| Compound | Symmetry | System | Method | Result |
|---|---|---|---|---|
| (10-10) HfZr2 surface | P6/mmm, #191 | 8.6 Å thin film | HISS | average DOS within approximately ±0.2 eV of the Fermi level 0.828 states/eV per atom |
| half-Heusler MgCuSb | - | - | PBEsol | average DOS within approximately ±0.2 eV of the Fermi level 0.146 states/eV per atom; mean magnitude of the group velocity on the Fermi surface 6.965 10⁵ m/s |
| (110) TaNb2Mo3 surface | P4/mmm, #123 | 6.8 Å thin film | r2SCAN+SOC | average DOS within approximately ±0.2 eV of the Fermi level 1.061 states/eV per atom |
| (11-20) LaYS2 surface | R-3m, #166 | 5.9 Å thin film | BLYP | average DOS within approximately ±0.2 eV of the Fermi level 0.603 states/eV per atom |
| (110) MnFe3Ni surface | I4mm, #107 | 5.9 Å thin film | r2SCAN | average DOS within approximately ±0.2 eV of the Fermi level 0.741 states/eV per atom; spin polarization near the Fermi level -60.38 %; highest spin moment of any atom 3.888 Bohr magnetons |
| WSi2O6 | C2/c | (001) surface, 4.8 Å film | LDA | average DOS within approximately ±0.2 eV of the Fermi level 0.328 states/eV per atom |
| Hf3Se2 | I4/mmm | sheet, 3 layers | optB88-vdW | average DOS within approximately ±0.2 eV of the Fermi level 0.324 states/eV per atom |
| (101) Hf2Ru surface | P4/mmm, #123 | 12.3 Å thin film | r2SCAN | average DOS within approximately ±0.2 eV of the Fermi level 0.760 states/eV per atom |